Computed values

- a-InGaO (In:Ga = 1:5), In atom (bonded to 5 O and 1 H; to 5 O without the defect; 2.33 Å from the defect) at an O vacancy holding two H (charge 0; as two H on metals; the missing O was bonded to 1 In and 2 Ga; nearest metals Ga at 2.0 Å, In at 2.0 Å, Ga at 2.4 Å, Ga at 3.0 Å and Ga at 3.2 Å): DFT (r2SCAN) (remark: not checked against measurements; a learned potential made the glass; with the core hole its sign may differ) initial-state indium 1s core-electron binding energy minus its mean value in the film without defects 0.17 eV, defect-induced initial-state shift in the In 1s binding energy of the same atom -0.02 eV
- a-InGaO (In:Ga = 3:1), In atom (bonded to 6 O; 3.61 Å from the defect) at interstitial H (charge -1; as a hydroxyl; nearest metals Ga at 2.3 Å, In at 2.4 Å, Ga at 2.6 Å, In at 2.6 Å and In at 3.4 Å): DFT (r2SCAN) (remark: not checked against measurements; a learned potential made the glass; it may ionize in a larger cell; metals trap two of the electrons, and in HSE06 such forms are almost never as stable as charge +1; without the cell's charged background, about 0.2 eV higher per unit of positive charge; with the core hole its sign may differ) initial-state indium 1s core-electron binding energy minus its mean value in the film without defects -0.65 eV, defect-induced initial-state shift in the In 1s binding energy of the same atom -0.33 eV
- a-InGaO (In:Ga = 1:1), In atom (bonded to 5 O; 3.56 Å from the defect) at an O vacancy (charge +2; the missing O was bonded to 1 In and 2 Ga; nearest metals Ga at 2.1 Å, In at 2.3 Å, Ga at 2.4 Å, Ga at 3.0 Å and In at 3.5 Å): DFT (r2SCAN) (remark: not checked against measurements; a learned potential made the glass; without the cell's charged background, about 0.2 eV higher per unit of positive charge; with the core hole its sign may differ) initial-state indium 1s core-electron binding energy minus its mean value in the film without defects 0.37 eV, defect-induced initial-state shift in the In 1s binding energy of the same atom 0.01 eV
- low-density a-InGaZnO$_4$ model with ρ = 5.24 g·cm⁻³, In atom (with a share of the trapped electrons; neighbours O at 2.07, 2.18, 2.20, 2.37 and 2.37 Å; nearest metal In at 2.83 Å; 2.79 Å from the defect) at interstitial H (charge -1; as a hydroxyl; nearest metals Zn at 2.5 Å, Zn at 2.6 Å, In at 2.8 Å, Ga at 2.9 Å and Zn at 3.1 Å): DFT (r2SCAN) (remark: not checked against measurements; a learned potential made the glass; the structure isn't a minimum in HSE06; metals trap two of the electrons, and in HSE06 such forms are almost never as stable as charge +1; without the cell's charged background, about 0.2 eV higher per unit of positive charge; with the core hole its sign may differ) initial-state indium 1s core-electron binding energy minus its mean value in the film without defects -0.02 eV, defect-induced initial-state shift in the In 1s binding energy of the same atom 0.40 eV
- a-InGaO (In:Ga = 1:2), In atom (bonded to 5 O; 2.52 Å from the defect) at an O vacancy holding two H (charge +2; as one H on metal and a hydroxyl; the missing O was bonded to 2 In and 1 Ga; nearest metals Ga at 1.9 Å, In at 2.7 Å, Ga at 3.0 Å, Ga at 3.2 Å and In at 3.4 Å): DFT (r2SCAN) (remark: not checked against measurements; a learned potential made the glass; without the cell's charged background, about 0.2 eV higher per unit of positive charge; with the core hole its sign may differ) initial-state indium 1s core-electron binding energy minus its mean value in the film without defects 0.35 eV, defect-induced initial-state shift in the In 1s binding energy of the same atom 0.53 eV
- a-InZnO (In:Zn = 1:5), In atom (bonded to 5 O; 2.74 Å from the defect) at interstitial H (charge +1; as a hydroxyl; nearest metals Zn at 2.2 Å, Zn at 2.4 Å, Zn at 2.4 Å, Zn at 2.7 Å and In at 2.7 Å): DFT (r2SCAN) (remark: not checked against measurements; a learned potential made the glass; includes a lasting rearrangement of the glass; without the cell's charged background, about 0.2 eV higher per unit of positive charge; with the core hole its sign may differ) initial-state indium 1s core-electron binding energy minus its mean value in the film without defects -0.03 eV, defect-induced initial-state shift in the In 1s binding energy of the same atom 0.02 eV
- amorphous In-Ga-Zn-O (In:Ga:Zn = 4:1:1), In atom (bonded to 6 O; 2.69 Å from the defect) at interstitial H (charge +1; as a hydroxyl; nearest metals Ga at 2.3 Å, Ga at 2.6 Å, In at 2.7 Å, Zn at 3.2 Å and In at 3.2 Å): DFT (r2SCAN) (remark: not checked against measurements; a learned potential made the glass; without the cell's charged background, about 0.2 eV higher per unit of positive charge; with the core hole its sign may differ) initial-state indium 1s core-electron binding energy minus its mean value in the film without defects -0.55 eV, defect-induced initial-state shift in the In 1s binding energy of the same atom 0.03 eV
- glassy In$_2$O$_3$, In atom (bonded to 5 O; 2.74 Å from the defect) at interstitial H (charge -1; as a hydroxyl; nearest metals In at 2.3 Å, In at 2.7 Å, In at 2.7 Å, In at 2.8 Å and In at 3.1 Å): DFT (r2SCAN) (remark: not checked against measurements; a learned potential made the glass; it may ionize in a larger cell; metals trap two of the electrons, and in HSE06 such forms are almost never as stable as charge +1; includes a lasting rearrangement of the glass; without the cell's charged background, about 0.2 eV higher per unit of positive charge; with the core hole its sign may differ) initial-state indium 1s core-electron binding energy minus its mean value in the film without defects -0.30 eV, defect-induced initial-state shift in the In 1s binding energy of the same atom -0.21 eV
- amorphous In-Zn oxide (In:Zn = 2:1), In atom (bonded to 6 O; 3.68 Å from the defect) at an O vacancy (charge +2; the missing O was bonded to 4 In; nearest metals In at 2.3 Å, In at 2.4 Å, In at 2.5 Å, In at 2.8 Å and Zn at 3.4 Å): DFT (r2SCAN) (remark: not checked against measurements; a learned potential made the glass; without the cell's charged background, about 0.2 eV higher per unit of positive charge; with the core hole its sign may differ) initial-state indium 1s core-electron binding energy minus its mean value in the film without defects 0.07 eV, defect-induced initial-state shift in the In 1s binding energy of the same atom 0.09 eV
- a-InGaO (In:Ga = 2:1), In atom (bonded to 5 O; 3.65 Å from the defect) at an O vacancy holding two H (charge +2; as one H on metal and a hydroxyl; the missing O was bonded to 2 In and 1 Ga; nearest metals Ga at 1.9 Å, In at 2.2 Å, In at 2.2 Å, In at 3.4 Å and In at 3.7 Å): DFT (r2SCAN) (remark: not checked against measurements; a learned potential made the glass; without the cell's charged background, about 0.2 eV higher per unit of positive charge; with the core hole its sign may differ) initial-state indium 1s core-electron binding energy minus its mean value in the film without defects 0.12 eV, defect-induced initial-state shift in the In 1s binding energy of the same atom 0.04 eV
- amorphous In-Ga-Zn-O (In:Ga:Zn = 10:1:1), In atom (bonded to 5 O; 2.71 Å from the defect) at interstitial H (charge -1; as a hydroxyl; nearest metals In at 2.4 Å, In at 2.5 Å, In at 2.7 Å, In at 2.9 Å and Ga at 3.2 Å): DFT (r2SCAN) (remark: not checked against measurements; a learned potential made the glass; it may ionize in a larger cell; metals trap two of the electrons, and in HSE06 such forms are almost never as stable as charge +1; includes a lasting rearrangement of the glass; without the cell's charged background, about 0.2 eV higher per unit of positive charge; with the core hole its sign may differ) initial-state indium 1s core-electron binding energy minus its mean value in the film without defects 0.16 eV, defect-induced initial-state shift in the In 1s binding energy of the same atom -0.03 eV
- amorphous In-Zn oxide (In:Zn = 1:2), In atom (bonded to 6 O; 3.25 Å from the defect) at an O vacancy (charge +2; the missing O was bonded to 2 In and 2 Zn; nearest metals Zn at 2.2 Å, Zn at 2.7 Å, In at 2.8 Å, In at 3.0 Å and Zn at 3.1 Å): DFT (r2SCAN) (remark: not checked against measurements; a learned potential made the glass; without the cell's charged background, about 0.2 eV higher per unit of positive charge; with the core hole its sign may differ) initial-state indium 1s core-electron binding energy minus its mean value in the film without defects 0.02 eV, defect-induced initial-state shift in the In 1s binding energy of the same atom 0.29 eV
- a-InZnO (In:Zn = 1:1), In atom (bonded to 5 O; 2.83 Å from the defect) at an O vacancy (charge +2; the missing O was bonded to 2 In and 2 Zn; nearest metals Zn at 2.4 Å, In at 2.5 Å, Zn at 2.7 Å, In at 2.8 Å and Zn at 2.9 Å): DFT (r2SCAN) (remark: not checked against measurements; a learned potential made the glass; without the cell's charged background, about 0.2 eV higher per unit of positive charge; with the core hole its sign may differ) initial-state indium 1s core-electron binding energy minus its mean value in the film without defects 0.13 eV, defect-induced initial-state shift in the In 1s binding energy of the same atom 0.17 eV
- amorphous In-Ga-Zn-O (In:Ga:Zn = 3:1:1), In atom (bonded to 5 O; 2.68 Å from the defect) at interstitial H (charge -1; as a hydroxyl; nearest metals In at 2.7 Å, In at 2.7 Å, In at 2.7 Å, In at 2.8 Å and Ga at 3.1 Å): DFT (r2SCAN) (remark: not checked against measurements; a learned potential made the glass; metals trap two of the electrons, and in HSE06 such forms are almost never as stable as charge +1; includes a lasting rearrangement of the glass; without the cell's charged background, about 0.2 eV higher per unit of positive charge; with the core hole its sign may differ) initial-state indium 1s core-electron binding energy minus its mean value in the film without defects -0.28 eV, defect-induced initial-state shift in the In 1s binding energy of the same atom -0.59 eV
- amorphous In-Ga-Zn-O (In:Ga:Zn = 3:2:1), In atom (bonded to 5 O; to 6 O without the defect; 2.69 Å from the defect) at an O vacancy holding two H (charge +2; as one H on metal and a hydroxyl; the missing O was bonded to 2 In, 1 Ga and 1 Zn; nearest metals Zn at 1.8 Å, Ga at 1.9 Å, In at 2.8 Å, In at 2.8 Å and In at 3.2 Å): DFT (r2SCAN) (remark: not checked against measurements; a learned potential made the glass; without the cell's charged background, about 0.2 eV higher per unit of positive charge; with the core hole its sign may differ) initial-state indium 1s core-electron binding energy minus its mean value in the film without defects 0.55 eV, defect-induced initial-state shift in the In 1s binding energy of the same atom 0.24 eV
- amorphous In-Zn oxide (In:Zn = 1:3), In atom (bonded to 5 O; to 6 O without the defect; 3.35 Å from the defect) at an O vacancy holding two H (charge +2; as one H on metal and a hydroxyl; the missing O was bonded to 1 In and 3 Zn; nearest metals In at 1.9 Å, Zn at 2.2 Å, Zn at 2.2 Å, Zn at 2.3 Å and In at 3.3 Å): DFT (r2SCAN) (remark: not checked against measurements; a learned potential made the glass; without the cell's charged background, about 0.2 eV higher per unit of positive charge; with the core hole its sign may differ) initial-state indium 1s core-electron binding energy minus its mean value in the film without defects 0.41 eV, defect-induced initial-state shift in the In 1s binding energy of the same atom 0.39 eV